Crystal & Symmetry & Case & Theory & Result & measured \\
\hline
ordered In$_{0.75}$Al$_{0.25}$As & Pmm2, No. 25 & - & PBE0@PBE & calculated VBM–CBM gap 1.46 eV & - \\
Cs$_{2}$AgYCl$_{6}$ & Fm-3m, No. 225 & - & PBE0@PBE & calculated lowest direct bandgap 6.756 eV & - \\
MnTi2O4 & Imm2 & - & GGA-PBE & N(E) within ~0.4 eV of E$_{F}$ 0.496 states/eV per atom; spin polarization near the Fermi level 11.75 %; maximum local spin moment 4.190 μB & - \\
Sr$_{2}$InVO$_{6}$ & P4/mmm, No. 123 & - & AM05 & N(E) within ~0.2 eV of E$_{F}$ 0.081 states/eV per atom & - \\
PtPb$_{4}$ & Ccce, No. 68 & constrained to the PtSn$_{4}$ lattice & r²SCAN & mean nearest-neighbor separation 2.789 angstrom; ⟨d⟩ from the Pb site to its 4 NNs 2.931 angstrom & - \\
vacancy-ordered double perovskite rubidium hexabromoplatinate(IV) & - & constrained to the Rb$_{2}$SeBr$_{6}$ lattice & MACE-MPA-0 (machine-learned potential) & speed of sound (longitudinal, polycrystalline) 2.138 km s⁻¹; transverse elastic wave velocity in the polycrystal 1.198 km s⁻¹; elastic Debye temperature θ$_{D}$ 120.3 K & - \\
FeNiB$_{2}$ & I-4m2, No. 119 & (100) plane strained biaxially by +3.6% & GGA-PBE & calculated VBM–CBM gap 0.00 eV & - \\
2H-carborundum & P6$_{3}$mc, No. 186 & starting from the wurtzite structure & rev-vdW-DF2 & calculated VBM–CBM gap 2.36 eV & band gap = 3.3 eV (2H, 298 K, indirect, approximate) \\